r2SCAN molecular dynamics gives the recoil ejection of F from the surface of p(2×2)-reconstructed Ge(100) slab (initially adsorbate-free, tilted dimers) with F added at a surface density of 9.4 nm⁻² (outermost F coordinated to 1 Ge of the surface, kicked straight out along the normal, lateral cell area 1.28 nm², 0 K) (remark: this method missed its lab check on differences between elements' cohesive energies; from the kinematics of one elastic head-on hit from behind, so not a sputtering threshold) a He ion energy required to give the threshold recoil in a head-on elastic collision of 9.26 eV, a Ne ion energy required to give the threshold recoil in a head-on elastic collision of 5.33 eV, an Ar ion energy required to give the threshold recoil in a head-on elastic collision of 6.09 eV, a Kr ion energy required to give the threshold recoil in a head-on elastic collision of 8.83 eV, a Xe ion energy required to give the threshold recoil in a head-on elastic collision of 12.1 eV and a minimum incident electron energy to transfer the threshold recoil energy of 44.2 keV.